Simulation summary

RaMnF6 in R-3m, No. 166; r2SCAN+U; field gradient Vzz (F): 13.6 ×10²¹ V/m²; field gradient's asymmetry (F): 0.22
V5MoGe2 in P-4m2, No. 115; DFT (r2SCAN); field gradient Vzz (Mo): 7.84 ×10²¹ V/m²; field gradient's asymmetry (Mo): 0.00; quadrupole coupling size (Mo): 4.17 MHz; highest NQR line (Mo): 1.25 MHz; field gradient Vzz (Ge): 0.83 ×10²¹ V/m²; field gradient's asymmetry (Ge): 0.53
C18H14ClN3O3 in P-1, No. 2; r2SCAN+rVV10; field gradient Vzz (Cl): 34.6 ×10²¹ V/m²; field gradient's asymmetry (Cl): 0.06; quadrupole coupling size (Cl): 68.4 MHz; highest NQR line (Cl): 34.2 MHz
ordered Ba2.5Sr0.5In2 in P4/mmm, No. 123; DFT (r2SCAN); field gradient Vzz (Sr): 2.67 ×10²¹ V/m²; field gradient's asymmetry (Sr): 0.00; quadrupole coupling size (Sr): 19.7 MHz; highest NQR line (Sr): 3.28 MHz